First-principles data

| compound | symmetry | system | theory | remark | result |
|---|---|---|---|---|---|
| pristine β-Si$_{3}$N$_{4}$(0001) | - | Cl atom (bonded to Si of the surface) of reacted AlMe2Cl (split into Al (on N), 2 × CH3 (on Si) and Cl (on Si)), coverage 0.67 per nm² | PBEsol ΔSCF on r2SCAN+rVV10 geometries | its lab check passed, but had no case like this; the surface is metastable, as it has a lower form; other products may be lower | binding energy E$_{b}$ of the chlorine 2p3/2 level with respect to the vacuum level of the surface without adsorbates (calibrated to one measured line) 205.08 eV |
| baddeleyite (zirconia) | - | vanadium-on-Zr substitution, with the pure elements as reservoirs | HSE06 hybrid DFT | a hybrid suits this metal reservoir poorly; not checked against measurements | defect formation energy at mid-gap 3.80 eV; stable charge state q at midgap E$_{F}$ -1 e; defect formation energy at the valence band maximum (q = +1) 2.09 eV; defect formation energy at the valence band maximum (q = 0) 3.95 eV; defect formation energy at the valence band maximum (q = -1) 6.43 eV; defect formation energy at the valence band maximum (q = -2) 10.96 eV |
| non-crystalline InGaZnO$_{4}$ formed by cooling at 3 kelvin per picosecond | - | In atom (neighbours O at 2.11, 2.16, 2.17 and 2.25 Å; nearest metal Zn at 2.90 Å; 4.98 Å from the defect) with the most spin in its sphere at an O vacancy holding one H (charge 0; as H on metal; the missing O was bonded to 1 In, 1 Ga and 1 Zn; nearest metals Zn at 1.7 Å, In at 2.0 Å, Ga at 2.4 Å, Ga at 3.4 Å and Ga at 3.6 Å) | HSE06 on r2SCAN geometries | not checked against measurements; a learned potential made the glass; this method's Ga and In couplings were 30 to 70% too small in two measured radicals; the isotropic part lacks core polarization; this form is never the stable one in HSE06 | A$_{iso}$(¹¹⁵In) 2475 MHz; smallest-magnitude principal value of the ¹¹⁵In hyperfine tensor 2403 MHz; principal hyperfine parameter A$_{ii}$ of ¹¹⁵In (second largest in magnitude) 2408 MHz; ¹¹⁵In hyperfine coupling tensor principal component (largest in magnitude) 2616 MHz |
| wet-etch step in which liquid water breaks the Si-C bond of SiF$_{3}$-CH$_{2}$SiH$_{3}$ (cluster model for SiC or SiCO) | - | 3 further explicit waters, in pure water, associative path | ωB97M-V/SMD//B3LYP-D4 | this method missed its lab check; the change with temperature is unreliable | ΔG‡(80 °C, largest rise from reactants or any earlier minimum) 159.6 kJ mol⁻¹; common logarithm of the transition-state theory (TST) rate per bond per second in pure water at 80 °C -10.7; ΔG‡(160 °C, largest rise from reactants or any earlier minimum) 173.4 kJ mol⁻¹; common logarithm of the transition-state theory (TST) rate per bond per second in pure water at 160 °C -7.9 |
| amorphous oxide of In and Zn in the atomic ratio 1:3 | - | O atom (bonded to 1 In and 3 Zn; 2.13 Å from the defect) at interstitial H (charge -1; as a hydroxyl; nearest metals Zn at 2.4 Å, In at 2.5 Å, Zn at 2.6 Å, In at 2.6 Å and Zn at 2.8 Å) | r2SCAN meta-GGA | such values missed their lab check; a learned potential made the glass; metals trap two of the electrons, and in HSE06 such forms are almost never as stable as charge +1; includes a lasting rearrangement of the glass | ¹⁷O quadrupolar coupling constant C_Q -2.04 MHz; asymmetry parameter of the nuclear quadrupole interaction 0.14 |
| F-loss channel forming CF$_{2}$CFCF⁻ in DEA to gaseous CF$_{2}$CFCF$_{2}$ | - | parent molecule: pentafluoroallyl radical | PBE0-D3(BJ)//ωB97X-D3(BJ) | not checked against measurements | thermochemical onset at 0 K 3.00 eV |
| bare Mo(110) surface | - | O atom (in C4O4W; bonded to C) of the adsorbed product of the step W(CO)5* → W(CO)4* + CO* (earlier: W(CO)6 dissociates at its bond to CO), coverage 0.89 per nm² | r2SCAN+rVV10 | the product may have lower forms | internuclear distance of the oxygen-carbon bond 1.14 Å; height above the topmost non-hydrogen atom of the adsorbate-free surface 4.9 Å |
| C2H2 adsorbed on Si(100)-(2×1), with one Cl on each dimer atom | - | coverage 0.85 per nm², intact | r2SCAN+rVV10 | at best metastable, as a reacted form is lower in r2SCAN+rVV10 | ΔE$_{vac}$ on adsorption 0.01 eV |
| alpha-alumina | R-3c | Ga-on-Al substitution (Ga$_\text{Al}$), charge -2, Ga relaxed off the site, no free-carrier scattering, 1e20 defects/cm³, averaged over directions | r2SCAN + T-matrix and Boltzmann transport | this method missed its lab check on dopants that give free carriers; may not be converged in the phonon mesh | κ$_{L}$ (300 K, defect mass perturbation only) 34.4 W/(m·K) |
| TS for the abstraction Zn(C$_{2}$H$_{5}$)$_{2}$ + CH$_{3}$ → Zn(CH$_{3}$CH)(C$_{2}$H$_{5}$) + CH$_{4}$ in the gas phase | - | doublet path | ωB97X-D3(BJ) | - | length of the C-H bond being cleaved 1.29 Å; Mayer bond order for the C-H bond being cleaved 0.56; bond-forming C···H distance 1.43 Å; BO_Mayer(C–H) of the forming bond 0.47 |
| AlN (aluminum nitride) | - | vacant Al site next to an O-on-N substitution (Va$_\text{Al}$–O$_\text{N}$), charge 0, spin 1, about Cs symmetry, nucleus: Al with 4 N at 1.87 to 1.89 Å, 1.87 Å from the atom with the most spin, mean of 2 alike, the higher in isotropic coupling's size of 2 such | HSE06 hybrid DFT | the isotropic part lacks core polarization | smallest-magnitude principal value of the ²⁷Al hyperfine tensor -12.8 MHz; intermediate-magnitude principal value of the ²⁷Al hyperfine tensor -14.5 MHz; principal ²⁷Al hyperfine coupling of largest magnitude -14.7 MHz |
| F in place of one Co atom 3.0 Å below the Co/Si-terminated CoSi(100) surface | - | F relaxes off the site | rev-vdW-DF2 | this method missed its lab check on pure metals | segregation energy E$_{seg}$ with respect to the same type of site at a depth of 4.3 Å (negative if this site is favoured) -0.58 eV |
| unimolecular decomposition of SnClI(g) to SnI(g) and Cl(g) | - | - | B2GP-PLYP-D3(BJ)//ωB97X-D3(BJ) | not checked against measurements | D_0 3.80 eV |
| zinc blende AlN co-doped with 25% Mg and 25% Zr on the cation sites | - | stress-free, one quasi-random Al24Mg12Zr12N48 cell | DFT-LDA | not checked against measurements | energy relative to the wurtzite-type (B4) structure 101.7 meV per formula unit |
| gas-phase ion-pair formation e⁻ + (CH2SiH2)3 → C3H11Si3⁺ (SMILES [CH]1[SiH2]C[SiH2]C[SiH2]1) (rearranged) + H⁻ + e⁻ | - | parent molecule: 1,3,5-trisilacyclohexane | B2GP-PLYP-D3(BJ)//ωB97X-D3(BJ) | not checked against measurements | thermochemical onset at 0 K 9.47 eV |
| TiN(111) capped by 1 ML O in the next-layer N positions, with one in three O bearing H | - | Mo(CO)6 adsorbed, 0.93 nm² cell | transition-state theory on rev-vdW-DF2//r2SCAN+rVV10 | not checked against measurements | log10 of the molecular desorption rate constant in s⁻¹ at 150 °C 12.8 |